DFT results

* silver zinc phosphate (AgZnPO₄) [I-4], -0.8% biaxial strain in the (001) plane: r2SCAN+D3(BJ) lowest Γ-point phonon frequency excluding acoustic modes (imaginary reported as negative) 80.58 1/cm, orientationally averaged electronic relative permittivity εr,∞ 2.912, orientationally averaged refractive index in the long-wavelength limit 1.706, linear birefringence (e-ray index minus o-ray index) -0.007
* ε-titanium monoxide, +3% biaxial strain in the (0001) plane: PBEsol lowest Γ-point phonon frequency excluding acoustic modes (imaginary reported as negative) 246.8 1/cm